Calculated properties

Q: What does DFT-PBEsol give for tetragonal Pd₉AuSn₂ in P4/mmm, No. 123?
A: The density of states N(E) averaged over approximately E_F ± 0.4 eV is 0.802 states/eV per atom.

Task: estimate the optPBE-vdW result for the monoclinic TiSiO₄(001) surface in P2₁/c, No. 14 (film thickness 9.5 Å).
Answer: E_vac − E_VBM 6.62 eV

Q: What does DFT-PBEsol give for Y3Ru2Au in P4/mmm?
A: The density of states N(E) averaged over approximately E_F ± 0.2 eV is 0.498 states/eV per atom, the shear modulus (VRH average) is 44.25 GPa, the Young's modulus (Voigt–Reuss–Hill average) is 117.5 GPa, the C11 is 199.3 GPa, the C12 is 55.23 GPa and the C13 is 87.66 GPa.

Task: estimate the DFT-PBEsol result for monoclinic ordered Sn₀.₅Ge₀.₅ in Cm, No. 8.
Answer: density of states N(E) averaged over approximately E_F ± 0.4 eV 0.121 states/eV per atom

Task: estimate the DFT-r2SCAN result for a neutral Hf-site vacancy in hexagonal Hf₂GaN in P6₃/mmc, No. 194 (periodic cell with 32 atoms).
Answer: average outward relaxation of the first-neighbor shell around the defect 0.095 Å and largest host-atom relaxation distance 0.148 Å

Task: estimate the r2SCAN+SOC result for a neutral Al vacancy in AuCu2AlS4 in I-42m (32-atom cell, from the pure elements).
Answer: defect formation enthalpy ΔH_f 4.65 eV

Q: What does DFT-PBEsol give for the (100) surface of Al3PAs2 in C2 (17.8 Å film)?
A: The E_vac − E_VBM is 5.44 eV.

Q: What does DD-RSH-CAM give for Pt substituting for Ag (site 1 of 2) in Fr2Ag2HfSe4 in C2 (1 in 8) (remark: doubtful)?
A: The computed largest spacing between adjacent energy levels near the Fermi level is 2.082 eV.

Q: What does DFT-PBEsol give for the monoclinic Cs₂Ge₃Te₅(010) surface in C2/m, No. 12 (film thickness 4.3 Å)?
A: The CBM depth below vacuum is 3.63 eV.

Task: estimate the revTPSS result for trigonal Co₂Al₃ in P3̄m1, No. 164.
Answer: computed E_gap 0.00 eV

Q: What does SCAN+rVV10 give for a neutral W vacancy (site 2 of 2) in W2VReS8 in Pmm2 (24-atom cell, from the pure elements) (remark: doubtful: it includes the strain energy of another functional's geometry)?
A: The defect formation enthalpy ΔH_f is 6.40 eV.

Q: What does SG4 give for a neutral Pd-site vacancy (site 2 of 3) in monoclinic CaPd₆Cu₆ in C2/m, No. 12 (vs. pure elements, 26 atoms/cell) (remark: doubtful: it includes the strain energy of another functional's geometry)?
A: The defect formation enthalpy ΔH_f is 1.63 eV.

Task: estimate the optB88-vdW result for a Ru atom occupying an Ir lattice site in cubic TaIrGe in F4̄3m, No. 216 (1-in-8 replacement) (remark: doubtful: it includes the strain energy of another functional's geometry).
Answer: ΔE_sub 1.26 eV

Q: What does DFT-PBEsol give for the (010) surface of Hf2NiP in P21/m (3.6 Å film)?
A: The E_vac − E_F is 3.75 eV.

Task: estimate the M11 result for Au substituting for Cu in AgCuF6 in R-3 (1 in 4) (remark: doubtful).
Answer: computed largest spacing between adjacent energy levels near the Fermi level 2.167 eV and computed energy of the lowest unoccupied state relative to the highest occupied state 0.000 eV

Q: What does r2SCAN+rVV10 give for PbSn3SeS3 in Cm?
A: The E_form is -0.56 eV/atom.

Q: What does DFT-HSE06 give for a neutral Bi vacancy (5-fold site) in CuHf2Bi3 in P-4m2 (24-atom cell)?
A: The density of states N(E) averaged over approximately E_F ± 0.4 eV is 0.405 states/eV per atom.

Q: What does DFT-PBEsol give for the (010) surface of BaCu2Si in Pmmn (13.1 Å film)?
A: The density of states N(E) averaged over approximately E_F ± 0.2 eV is 0.392 states/eV per atom.

Task: estimate the DFT-r2SCAN result for Sn substituting for Sc in LaScTl2Se4 in P2/m (1 in 4).
Answer: unit-cell edge length a 7.310 Å, b-axis lattice constant 4.229 Å, unit cell dimension c 8.019 Å, average nearest-neighbor distance at the 6-coordinate dopant site 2.936 Å and lattice volume change on a per-atom basis 0.871 %

Q: What does HSE12s give for the (100) surface of RbCl3 in P-1 (11.0 Å film)?
A: The E_vac − E_VBM is 8.01 eV.

Q: What does DFT-r2SCAN give for the (11-20) surface of La2CoSi in R3m (8.1 Å film)?
A: The E_vac − E_VBM is 2.94 eV.

Task: estimate the PET-OMat-S (machine-learned potential) result for BeCdSe2 in Pna21.
Answer: shear modulus (VRH average) 27.03 GPa, Young's modulus (Voigt–Reuss–Hill average) 70.09 GPa, Poisson's ratio (Hill) 0.296, aggregate compressional wave velocity V_P 4.279 km/s, polycrystalline shear wave velocity 2.301 km/s and Debye temperature from elastic constants 270.1 K

Task: estimate the DFT-r2SCAN result for a H atom occupying an O lattice site (3-fold site) in a sheet of PdSeO₃ (1-in-18 replacement).
Answer: unit-cell edge length a 6.912 Å, b-axis lattice constant 6.897 Å, vertical distance between the top and bottom atoms 4.599 Å, average nearest-neighbor distance at the 3-coordinate dopant site 2.046 Å and relative change in area per atom 1.319 %

Task: estimate the DFT-HSE06 result for a Si atom occupying a C lattice site in trigonal V₄In₂CN in P3̄m1, No. 164 (1-in-4 replacement).
Answer: density of states N(E) averaged over approximately E_F ± 0.4 eV 0.443 states/eV per atom